DFT (LDA) predicts that a sheet of VPt2S4Te2 (C2/m) (2 layers) has a calculated electronic band gap of 0.0 eV.
HISS gives a (100)-oriented surface of tetragonal NaHgPS4 (I-4) (15.9 Å film) (remark: doubtful: the cells may differ in a second way, such as a distortion that only some of them made, so their differences needn't come from the stated change) an EA of 2.8 eV.
PET-OMat-S (machine-learned potential) predicts that a neutral vacant titanium site in rhombohedral Ti3TaC2 (R-3m) (24-atom cell, from the pure elements) has a defect formation enthalpy ΔH_f of 4.2 eV.
sX-LDA gives a (0001)-oriented surface of hexagonal Mg3BN3 (P63/m) (6.7 Å film) an EA of 3.0 eV.
DFT-r2SCAN gives triclinic In5AlPSb5 (P1) an a-axis length of 4.510 Å, a unit-cell edge length b of 9.018 Å and a unit cell dimension c of 10.09 Å.
DFT-r2SCAN gives a neutral Pt vacancy (next to 2 Au, 8 Pt and 2 Sn) in Pt6AuSn (P4/mmm) (32-atom cell, from the pure elements) a defect formation enthalpy ΔH_f of 0.6 eV.
DFT-HSE06 predicts that a (010)-oriented surface of monoclinic Mg2AgInS4 (Cm) (10.1 Å film) has a calculated min. direct gap of 2.300 eV.
DFT-HSE06 predicts that orthorhombic ordered Cd0.5Zn0.5S (Pmn21) has an a-axis length of 3.980 Å, a unit-cell edge length b of 6.992 Å, a unit cell dimension c of 6.489 Å, a theoretical density of 4.449 g/cm3, a mean nearest-neighbour (NN) spacing of 2.396 Å and a minimum interatomic distance of 2.342 Å.
PET-OMat-S+D3(BJ) (machine-learned potential) predicts that tetragonal BeCdSn2As4 (I-4) has a formation energy from the elements of -0.1 eV per atom.
DFT-HSE06 gives a (11-20)-oriented surface of trigonal CaScPt2Ga2 (P-3m1) (8.7 Å film) a work function φ of 3.8 eV.
DFT-r2SCAN predicts that Hf substituting for Nb in NbCrN (P4/nmm) (1 in 8) has a density of states within about 0.4 eV of the Fermi energy of 0.348 states/eV per atom.
DFT-HSE06 gives a (10-11) film of Fe3SnGe (about 8 Å thick (on the ordered crystal's own axes), with Co for the outermost Fe) a magnetic moment of 1.5 μB per atom.
optPBE-vdW predicts that a (0001)-oriented surface of hexagonal Co (P6/mmm) (8.8 Å film) has a magnetic moment of 1.7 μB per atom.
TASK predicts that a (010)-oriented surface of monoclinic MgPb3S3Se (Cm) (6.1 Å film) has an EA of 3.1 eV.
TM gives a neutral vacant nitrogen site (site 5 of 8) in rhombohedral Y4Sc3InN8 (R3m) (48-atom cell, from the pure elements) (remark: doubtful: it includes the strain energy of another functional's geometry) a defect formation enthalpy ΔH_f of 3.4 eV.
EV93 predicts that As substituting for S in Mg2Zn2STe3 (Pm) (1 in 4) has a calculated largest spacing between adjacent energy levels near the Fermi level of 2.122 eV and a calculated energy gap between occupied and unoccupied states of 0.000 eV.
DFT-PBEsol gives lithium incorporated on the manganese sublattice in cubic MnAl (Pm-3m) (1 in 16) a density of states within about 0.4 eV of the Fermi energy of 0.927 states/eV per atom, a spin polarization near E_F of -69.65 %, a total spin magnetic moment of the cell of 27.87 μ_B and a maximum site-projected spin moment of 2.347 μ_B.
HISS gives Mg3RuPd2InGe2 (Amm2) a calculated electronic band gap of 0.0 eV.
vdW-DF3-opt1 predicts that Sc2Pd (Fd-3m) has a formation energy from the elements of -0.7 eV per atom.
DFT-PBEsol gives orthorhombic ordered PbS0.4Se0.6 (Immm) a G_H of 30.90 GPa, a VRH-averaged elastic modulus E of 78.32 GPa, a Poisson's ratio (Voigt–Reuss–Hill average) of 0.267, a polycrystalline longitudinal sound velocity of 3.461 km s⁻¹ and a shear sound speed (polycrystalline) of 1.950 km s⁻¹.
Experimentally, undoped Cu2ZnSiS4 (orthorhombic, wurtzite-derived, Pmn21) has a band gap of 2.94 eV. evGW0@r2SCAN predicts that tungsten incorporated on the silicon sublattice in wurtz-stannite Cu2ZnSiS4 (1 in 4) has a calculated largest spacing between adjacent energy levels near the Fermi level of 1.362 eV and a calculated energy gap between occupied and unoccupied states of 1.362 eV.
DFT-PBEsol predicts that MgCu2SiS4 (Pmn21) has a formation energy from the elements of -0.7 eV per atom.
DFT-r2SCAN gives a (010)-oriented surface of monoclinic FeCr2Se4 (C2/m) (9.0 Å film) a maximum site-projected spin moment of 3.414 μ_B.
DFT-r2SCAN gives a (010) film of ordered CaGa1.5Al0.5 (about 9 Å thick (on the ordered crystal's own axes), with Zn for the outermost Al) a density of states within about 0.2 eV of the Fermi energy of 0.506 states/eV per atom.
OFR2 predicts that gold incorporated on the palladium sublattice in monoclinic SrPd4Al8 (C2/m) (1 in 8) (remark: doubtful: it includes the strain energy of another functional's geometry) has a ΔE_sub of 0.9 eV.
MACE-MPA-0 (machine-learned potential) gives the (110) surface of SrMoF6 (Fm-3m) (9.2 Å film) a specific surface energy of 0.6 J/m^2.
optB88-vdW gives tetragonal Sr2Pd4Zn3Al (P-4m2) a density of states within about 0.4 eV of the Fermi energy of 0.415 states/eV per atom.
DFT-HSE06 predicts that lead incorporated on the scandium sublattice (site 2 of 2) in orthorhombic ordered Sc0.75Al0.25N (Pmmm) (1 in 12) has a calculated largest spacing between adjacent energy levels near the Fermi level of 1.587 eV and a calculated energy gap between occupied and unoccupied states of 0.000 eV.
DFT-r2SCAN predicts that nickel incorporated on the copper sublattice in monoclinic Co3CuAl4 (P2/m) (1 in 4) has a density of states within about 0.4 eV of the Fermi energy of 0.487 states/eV per atom.
DFT (LDA) gives a sheet of trigonal SnBiSe (P3m1) (2 layers) (remark: doubtful) a work function φ of 3.7 eV.
DFT-HSE06 predicts that a (110)-oriented surface of tetragonal Mg3HfNi4 (P4/mmm) (4.3 Å film) (remark: doubtful: it includes the strain energy of another functional's geometry) has a specific surface energy of 1.3 J/m^2.
DFT-HSE06 gives a (100)-oriented surface of monoclinic TaNi4Ga (C2/m) (4.2 Å film) a density of states within about 0.2 eV of the Fermi energy of 0.355 states/eV per atom.